According to HSEsol, the (110) AuSc surface [Pm-3m, #221] (d_slab = 19.0 Å) has a work function Φ of 3.8 eV.

At the PET-OMat-S (machine-learned potential) level, Ni5PdSnSr2 [Cm, #8] shows a G_Hill of 25.76 GPa, a polycrystalline Young's modulus (Hill) of 69.88 GPa, a highest Gamma-point phonon wavenumber of the calculated cell of 247.3 cm-1, a Sr2Pd6Sn–Sr2Ni6Sn mixing energy (C2/m endmembers as reference) of 4.870 meV/atom, a Poisson's ratio (Hill) of 0.356 and a polycrystalline longitudinal elastic wave velocity vl of 4.009 km/s.

At the PBEsol+DMFT level, the (100) surface of LaPd2GaGe [P4/nmm] (4.3 Å film) shows a largest screened d-shell local moment in the paramagnetic phase of 0.019 μB, a maximum short-time (τ = 0) d-shell moment of 0.771 μB and a quasiparticle mass enhancement of 1.008.

According to r2SCAN meta-GGA, a neutral oxygen vacancy (next to 2 Ge and 1 Ti) in GeO4Ti [P2_12_12, #18] (relative to the pure elements, supercell of 24 atoms) has an energy of formation of 4.3 eV.